Calculated properties

compound	symmetry	case	theory	remark	result
a-HfOF2	-	top Hf atom (originally bonded to 6 F) carrying 1 CO, 1.39 nm² surface cell	r²SCAN+rVV10	a state may be metastable; one site of one small amorphous model	Bader charge of the Hf atom 2.85 e; total Bader charge of the ligands 0.05 e; outward displacement of the Hf atom -0.07 Å; length of the Hf atom's shortest bond to the surface 2.04 Å; number of the Hf atom's remaining bonds to the surface 6
Ga3AlP4	P-43m, no. 215	hafnium at the gallium position (Hf_{Ga}), ordered alloy	r2SCAN	-	Bader charge of the Hf atom (defect charge +1) 1.94 e